First-principles data

Calculations on the metal atom (of those within 4 Å) whose 1s level changes most at an O vacancy (charge +2) in amorphous indium gallium zinc oxide with an atomic ratio of In:Ga:Zn = 5:1:6 with r2SCAN ΔSCF (remark: not checked against measurements; a learned potential made the glass; some sites aren't minima in HSE06; some sites include a lasting rearrangement of the glass) yield a scatter (1σ) of the core-level In 3d binding-energy shift (over 14 sites where that is In) of 0.22 eV.